Calculated properties

Crystal  Space group  Case  Functional  Remark  Result
the reaction NH* + O* → OH* + N* on Sc/Si-terminated ScSi(010) (axes c < a < b)  -  -  harmonic transition-state theory on rev-vdW-DF2  this method missed its lab check on barriers; a lower minimum lies just before the saddle  200 °C forward rate constant per site at unit coverages, log10(k/s⁻¹) 12.1; 300 °C forward rate constant per site at unit coverages, log10(k/s⁻¹) 12.2; 400 °C forward rate constant per site at unit coverages, log10(k/s⁻¹) 12.3
low-density amorphous InGaZnO$_4$ (4.75 g/cm³)  -  interstitial H (charge 0; as H on metal; nearest metals Zn at 1.6 Å, Ga at 3.5 Å, Ga at 4.1 Å, Ga at 4.2 Å and In at 4.4 Å)  HSE06  not checked against measurements; a learned potential made the glass  energy of this form relative to the mean of the charge states either side, positive when it is never stable, counting only the hydride at -1 1.96 eV
diamond cubic silicon  -  substitutional C dopant adjacent to a substitutional Bi dopant (C$_\text{Si}$–Bi$_\text{Si}$), overall spin moment 0 μB when the defect charge is +1, 1 μB when it is 0  HISS  from an extrapolated curve; such barriers missed their lab check, and real ones can be far lower  classical electron-capture energy barrier from the crossing of the configuration-coordinate curves, initial charge +1 0.04 eV; Marcus barrier for conduction-band electron capture by the +1 charge state 0.00 eV; Marcus barrier for hole capture in charge state 0 0.23 eV
amorphous oxide with a metal composition of In:Ga:Zn = 4:1:1  -  O atom (neighbours Zn at 1.97 Å (which has 4 O), In at 2.10 Å (6 O), In at 2.11 Å (6 O), In at 2.39 Å (6 O)), defect-free melt-quenched model 7, after rearrangement to a lower-energy configuration, 1 eV broadening, energies calibrated against the measured peak of ZnO  r²SCAN with half a core hole  such values missed their lab check; a learned potential made the glass  O K-edge absorption onset at a cross section of 0.25 Mb 531.37 eV; E$_{centroid}$ (O K-edge XAS, 528–548 eV) 538.71 eV; O K-edge XAS peak position (1st of 2 peaks) 533.1 eV; O K-edge absorption peak energy (2nd of 2 peaks) 541.2 eV
thermal ALD of CoSi2 on Co/Si-terminated CoSi2(110) from Co(EtCp)2, then Si3H8  -  doses: 10 Pa for 2 s then 100 Pa for 10 s, with 5 s purges  a mean-field microkinetic model on r²SCAN+rVV10//rev-vdW-DF2 (worse than guessing on published processes)  this model missed its lab check; growth from the precursor alone may be false; the model has no sink for the precursor's carbon, so any that stays limits growth; no growth of CoSi2, with solid SiC favoured; that may be false, as this functional puts deposition too far uphill  net areal density of Co atoms added per cycle at 100 °C 0.00 atoms/nm²; net areal density of Si atoms added per cycle at 100 °C 0.00 atoms/nm²; net areal density of Co atoms added per cycle at 200 °C 0.00 atoms/nm²; net areal density of Si atoms added per cycle at 200 °C 0.00 atoms/nm²; net areal density of Co atoms added per cycle at 300 °C 0.00 atoms/nm²; net areal density of Si atoms added per cycle at 300 °C 0.00 atoms/nm²
*AlHCl → *AlCl + *H on NiAl(100) (Al-terminated)  -  -  optB88-vdW//rev-vdW-DF2  the same calculation in rev-vdW-DF2 missed its lab check  reaction barrier measured from the adsorbed reactant 0.36 eV
hexagonal gallium nitride  -  N vacancy adjacent to a Li atom occupying a Ga lattice site (V$_\text{N}$–Li$_\text{Ga}$), net charge +1 e  r2SCAN  such values missed their lab check  mean N 1s BE shift vs. defect-free bulk in the initial-state approximation (2 atoms 2.4 Å from the defect centre, lower-valued of 2 groups at this distance) -0.78 eV; initial-state chemical shift of the nitrogen 1s binding energy, referenced to the perfect lattice, for the atom with the higher value of 2 distinct kinds lying 2.4 Å from the centre of the defect -0.71 eV; initial-state contribution to the N 1s XPS binding-energy shift from the pristine crystal, averaged over 2 atoms 3.9 Å from the defect centre 0.79 eV; initial-state contribution to the N 1s XPS binding-energy shift from the pristine crystal, averaged over 2 atoms 4.2 Å from the defect centre 0.86 eV
intermediate in the gas-phase ligand metathesis Rh(CH$_2$CHCH$_2$)(CO)$_2$ + GeH$_4$ → RhH(CO)$_2$ + GeH$_3$CH$_2$CHCH$_2$  -  S = 0, its only reacting bonds being the original Rh–C and the newly formed Rh–H  ωB97X-D3(BJ)  -  ΔS(298 K, 1 bar) relative to separated reactants -144.0 J/(mol K); length of the extra rhodium-germanium bond connecting the two reaction partners 2.42 angstrom; order of the additional rhodium-germanium bond between the two reacting species from Mayer analysis 0.80; net Hirshfeld charge on the first reactant moiety 0.20 e
(0001)-oriented wurtzite-phase ZnO, surface-hydroxylated to 5.6 bridging OH groups/nm²  -  surface Zn atom (bonded to 4 O; 1.3 Å below the adsorbate-free surface's top heavy atom; one of 2 alike) beside the adsorbed product of the step O-H* + InCp → O-In* + CpH, coverage 0.92 × 10¹⁴ cm⁻²  r²SCAN+rVV10  the slab has an unscreened polarization field; the product may have lower forms  smallest bonded Zn–O distance 1.97 angstrom; max. Zn-O bond distance 2.05 angstrom
reaction NiCp(NO)* → Ni(cyclo[CCHCHCHCH])(NO)* + H* on Ni-terminated δ-Ni2Si(100) (axes b < a < c) precovered with 2.9 N(CH3)2 per nm²  -  in-plane cell area 1.05 nm²  harmonic transition-state theory on r²SCAN+rVV10//rev-vdW-DF2  the same calculation in rev-vdW-DF2 missed its lab check on clean surfaces' barriers; the layer rearranges into a higher form than its reference, and a lower one may exist; an adsorbate's ring lies on the surface, and has nearly left its metal; the surface itself rearranges; may be too fast, as any rise to the separated fragments isn't counted  200 °C forward rate constant, log10(k/s⁻¹) 4.2; 300 °C forward rate constant, log10(k/s⁻¹) 6.1; 400 °C forward rate constant, log10(k/s⁻¹) 7.3
wurtzite AlN  P63mc  Hf on Al's site next to O on N's site, charge -1, spin 1/2, about Cs symmetry, nucleus: Al with 4 N at 1.88 to 1.89 Å, 5.32 Å from the atom with the most spin, mean of 2 alike  r²SCAN on HSE06 geometries  -  ²⁷Al quadrupolar coupling constant 1.67 MHz; atomic spin population (Voronoi partitioning) 0.007 electrons
CuAl$_2$ (θ phase) (211) twin boundary with Mo on Al sites  -  one solute per 0.74 nm² of boundary area  r2SCAN  not checked against measurements  change in Griffith work of interfacial separation per solute atom (Rice-Wang, negative if embrittling), solute at the energetically preferred site on either fracture surface 0.68 eV; solute-induced change in work of separation, with the solute at its most stable site on either fracture surface 0.15 J m-2; fracture-surface segregation energy, lowest over the sites of both surfaces, relative to substitutional solute in bulk CuAl$_2$ (negative = attractive) -0.21 eV
loss of CO from adsorbed Ru(CO)$_5$, giving Ru(CO)$_4$* and CO*, on Al-terminated RuAl(100) already carrying 5.0 C$_2$H$_5$ per nm²  -  in-plane cell area 1.61 nm²  rev-vdW-DF2  -  Ru-C separation at the saddle point for the dissociating bond 2.68 angstrom; magnitude of the TS imaginary frequency with the slab atoms held fixed 51 cm⁻¹; Bader charge on the adsorbate in the transition state (net) -3.75 e; ZPE correction to E$_a$,fwd -0.03 eV
GaAl3P4  P-43m  Ba on Al's site, an ordered alloy  DD-RSH-CAM  a lower state may be missing; this method missed its lab check on levels  300 K emission peak width (FWHM) for capture of a CBM electron by the 0 charge state 0.26 eV
hexagonal GaN (P63mc) with Sn substituting for 2.78% of the N atoms (1.2×10²¹ cm⁻³)  -  without spin-orbit coupling, periodic arrangement of neutral dopant atoms, undoped bulk r2SCAN cell dimensions  r2SCAN  not checked against measurements  computed average energy of the next-to-lowest minority-spin dopant-induced band in the gap, from the valence band edge 1.63 eV; computed lowest energy of the second-lowest minority-spin intragap impurity band above the VB edge 1.36 eV; computed top of the second-lowest minority-spin impurity band in the gap above the valence band edge 2.20 eV; filling fraction of the second-lowest in-gap impurity band in the minority-spin channel 87 %; Sn character of the second-lowest minority-spin in-gap impurity band 35 %; 2nd-lowest minority-spin in-gap IB weight on Sn's neighbors 25 %
AbC BcA-stacked ZrSSe/PtSe$_2$ heterobilayer with ZrSSe on top, ordered Se-Zr-S from the bottom  -  bottom-up stacking notation, uppercase anions, strained into a commensurate 1×1 cell  LDA  not checked against measurements  VBM relative to the vacuum level above -5.705 eV; CB edge position vs. top vacuum level -5.389 eV
fluorinated monoclinic HfO2(-111), with 18.3 F per nm²  -  N atom (bonded to H, N and C) of intact adsorbed benzotriazole, coverage 0.76 per nm²  HSE06 ΔSCF on r²SCAN+rVV10 geometries  not checked against measurements; the surface is metastable, as it has a lower form; a bond of the surface opens  core-level N 1s binding-energy shift (relative to N bonded to H, C and N in gaseous benzotriazole) 1.62 eV
clean ($\bar{1}$11) face of ZrO$_2$ in the monoclinic phase  -  F atom (bonded to 2 Zr of the surface) of reacted ClF3 (split into ClF (on O and Zr) and 2 × F (on Zr)), coverage 0.75 × 10¹⁴ cm⁻²  HSE06 ΔSCF on r²SCAN+rVV10 geometries  not checked against measurements; other products may be lower  F 1s chemical shift referenced to gas-phase ClF$_3$, mean of 3 F bonded to Cl -3.52 eV
thermal IrAl ALD (starting surface: Al/Ir-terminated IrAl(110), dose order: Ir(acac)3, Al(CH$_3$)$_2$Cl, H$_2$)  -  doses: 10 Pa for 2 s then 100 Pa for 10 s then 100 Pa for 10 s, with 5 s purges, acac: acetylacetonate  a mean-field microkinetic model on optB88-vdW//rev-vdW-DF2 (worse than guessing on published processes)  this model missed its lab check; the model has no sink for the precursor's carbon, so any that stays limits growth; some by-products' volatility is assumed; saturation is unsure, as dense layers rebuild the surface; no growth of IrAl; that may be false, as this functional puts deposition too far uphill  net areal density of Al atoms added per cycle at 300 °C 0.10 atoms/nm²; net areal density of Ir atoms added per cycle at 300 °C 0.033 atoms/nm²
indium gallium oxide (amorphous, 1 In per 5 Ga)  -  O atom (bonded to 3 Ga; 3.36 Å from the defect) at an O vacancy (charge 0; the missing O was bonded to 1 In and 2 Ga; nearest metals In at 1.8 Å, Ga at 1.8 Å, Ga at 3.0 Å, Ga at 3.1 Å and Ga at 3.5 Å)  r2SCAN  not checked against measurements; a learned potential made the glass; with the core hole its sign may differ  initial-state ΔBE(O 1s) vs. the O mean in the defect-free film 0.00 eV; initial-state O 1s core-level shift (CLS) from the same atom's binding energy in the pristine structure -0.46 eV
bare hexagonal La$_2$O$_3$(0001) surface  -  Cl atom (bonded to 3 La of the surface) of reacted SiMe3Cl (split into C3H9Si (on O) and Cl (on La)), coverage 0.83 × 10¹⁴ cm⁻²  r²SCAN ΔSCF on r²SCAN+rVV10 geometries  not checked against measurements; other products may be lower; a little less sure, as it converged slowly  Cl 2p3/2 binding energy minus that of Cl bonded to Si in gaseous SiMe3Cl -2.96 eV; final-state (screening) part of the Cl 2p3/2 shift (relative to Cl bonded to Si in gaseous SiMe3Cl) -1.55 eV
α-cristobalite SiO2(101) with 4.9 single silanols per nm²  -  reaction O-Ta(OEt)4* + H2O → O-Ta(OH)(OEt)3* + EtOH (co-reactant's ligand exchange; following O-H* + Ta(OEt)5 → O-Ta(OEt)4* + EtOH; the grafted Ta is bonded to one O and one OH of the surface), 1.63 nm² cell  HSE06-D3(BJ)//r²SCAN+rVV10  -  computed gap between the highest occupied and lowest unoccupied levels of the unreacted thin slab (surface states included) 6.18 eV; ε$_{HOMO}$ of the starting slab relative to the vacuum level -7.38 eV; vacuum-referenced LUMO level of the slab prior to the reaction -1.20 eV; computed thin-slab E$_g$ at the TS including surface states 6.36 eV; computed post-reaction bandgap of the thin slab with surface states included and any volatile product desorbed 6.32 eV; post-reaction HOMO level of the slab relative to E$_{vac}$ (any gaseous by-product removed) -7.51 eV
indium zinc oxide (amorphous, 1 In per 1 Zn)  -  O atom (bonded to 1 In and 3 Zn; 3.05 Å from the defect) at interstitial H (charge -1; as H on metal; nearest metals Zn at 1.6 Å, In at 1.9 Å, Zn at 2.2 Å, In at 3.2 Å and In at 3.2 Å)  r2SCAN  such values missed their lab check; a learned potential made the glass; usually not the lowest form at this charge; the sign means little, as η is near 1  ¹⁷O quadrupolar coupling constant C_Q -0.84 MHz; EFG asymmetry parameter η 0.92
amorphous oxide with a metal composition of In:Ga:Zn = 1:4:1  -  Ga atom (with a share of the trapped electrons; neighbours O at 1.90, 1.91 and 1.97 Å; nearest metal In at 2.93 Å; 3.04 Å from the defect) at interstitial H (charge -1; as a hydroxyl; nearest metals Ga at 2.4 Å, In at 2.7 Å, Ga at 3.0 Å, Ga at 3.3 Å and Ga at 3.4 Å)  HSE06 on r²SCAN geometries  such values missed their lab check; a learned potential made the glass; metals trap two of the electrons, and in HSE06 such forms are almost never as stable as charge +1; includes a lasting rearrangement of the glass  NQCC C_Q for Ga-71 15.8 MHz; EFG asymmetry parameter η 0.54
amorphous oxide with a metal composition of In:Ga:Zn = 1:1:2  -  O atom (neighbours Ga at 1.90 Å (which has 4 O), Zn at 2.20 Å (4 O), In at 2.24 Å (6 O), In at 2.25 Å (5 O)), defect-free quenched configuration #7, spectral broadening 1 eV, measured ZnO peak used as the energy calibration standard  r²SCAN with half a core hole  not checked against measurements; a learned potential made the glass  absolute height of the 1st of 2 peaks in the oxygen K-edge absorption spectrum 1.36 Mb; oxygen K-edge photoabsorption cross section at peak 2 of 2 0.65 Mb
polar o-HfO$_2$ with 12.5% of the cations replaced by Ce  -  (111) epitaxial film, biaxial strain of 0%, alloy modelled by one Hf$_{28}$Ce$_4$O$_{64}$ SQS, spatially uniform switching by oxygen transit through the metal planes, via Pbcm  r²SCAN+rVV10  this method missed its lab check; real films switch at far lower fields  intrinsic coercive field from max. dE/dP along the path, forward switching 16.4 MV/cm; intrinsic coercive field from max. dE/dP along the path, backward switching 16.2 MV/cm
indium phosphide  No. 216  primary In recoil, one 14.3 eV recoil event along [0.34 0.92 -1] in a 144-atom cell at 0 K, 4-fold coordinated by P, launched 49° from the vector to a bonded neighbour, initial line of flight passing 1.0 Å from the In atom 4.0 Å ahead  r²SCAN molecular dynamics  -  recoil atom kinetic energy after 76.85 fs 3.11 eV; recoil atom kinetic energy after 113.93 fs 1.47 eV; recoil atom kinetic energy after 169.98 fs 0.51 eV; recoil atom kinetic energy after 248.25 fs 0.20 eV; recoil atom kinetic energy after 374.22 fs 0.20 eV; recoil atom kinetic energy after 560.76 fs 0.10 eV
indium zinc oxide (amorphous, 2 In per 1 Zn)  -  O atom (neighbours Zn at 2.17 Å (which has 5 O), In at 2.27 Å (5 O), In at 2.28 Å (5 O), In at 2.30 Å (5 O), In at 2.31 Å (6 O); 2.33 Å from the defect) at an O vacancy (charge 0; the missing O was bonded to 3 In; nearest metals In at 1.7 Å, In at 2.3 Å, In at 2.5 Å, In at 3.0 Å and In at 3.2 Å), 1 eV broadening, energies calibrated against the measured ZnO peak  r²SCAN with half a core hole  such values missed their lab check; a learned potential made the glass; the structure isn't a minimum in HSE06  O K-edge absorption onset at a cross section of 0.25 Mb 531.10 eV; E$_{centroid}$ (O K-edge XAS, 528–548 eV) 538.06 eV; O K-edge XAS peak position (1st of 2 peaks) 534.3 eV; O K-edge absorption peak energy (2nd of 2 peaks) 538.9 eV
gaseous Co(CO)2(NO)(PMe3)  -  name: dicarbonyl(nitrosyl)(trimethylphosphine)cobalt  binary-encounter-Bethe (BEB) theory on Hartree-Fock orbitals with an ωB97M-V threshold  not checked against measurements; its ionization threshold is unsure; spin-contaminated  electron-impact ionisation rate coefficient for Maxwellian electrons at kT = 2 eV 7.7e-16 m³/s; electron-impact ionisation rate coefficient for Maxwellian electrons at kT = 3 eV 4.3e-15 m³/s; electron-impact ionisation rate coefficient for Maxwellian electrons at kT = 5 eV 2.4e-14 m³/s; electron-impact ionisation rate coefficient for Maxwellian electrons at kT = 10 eV 1.3e-13 m³/s
free-standing (001) slab of monoclinic (P21/c) Hf$_{0.5}$Zr$_{0.5}$O$_2$ with 6 cation layers  -  Hf and Zr in alternate planes, 2×1 cell, bare, doped with 1 Ce for Hf per 53 Å² cell, dopants in the outermost cation layer at the face with the lower vacuum level before doping  r²SCAN+rVV10  this method missed its lab check  segregation energy of cerium relative to the middle of the film, negative if favourable -0.984 eV per Ce
amorphous oxide with a metal composition of In:Ga:Zn = 2:1:1  -  In atom (bonded to 6 O; 3.80 Å from the defect) at an O vacancy with one H 2.3 Å away (charge -1; as H on metal; the missing O was bonded to 1 In and 2 Ga; the metals nearest to the vacant site are Ga at 1.7 Å, In at 1.7 Å, Ga at 2.2 Å, Zn at 3.2 Å and In at 3.2 Å)  LAK on r²SCAN geometries  such values missed their lab check, which had only other elements; a learned potential made the glass; it may ionize in a larger cell; metals trap two of the electrons, and in HSE06 such forms are almost never as stable as charge +1  nuclear quadrupole interaction constant C_Q(¹¹⁵In) -101 MHz
gas-phase proton-transfer reaction Si(OCH$_3$)(OH)$_3$ + H$_2$O → Si(OH)$_4$ + CH$_3$OH  -  -  ωB97X-D3(BJ)  -  Si-O distance (new bond, first product) 1.64 angstrom; Mayer's bond order for the new silicon-oxygen bond in the first-listed product 1.25; Hirshfeld partial charge on the Si atom of the first product 0.57 e; length of the new hydrogen–oxygen bond in the second reaction product 0.96 angstrom; MBO of the newly formed H–O bond in product 2 0.98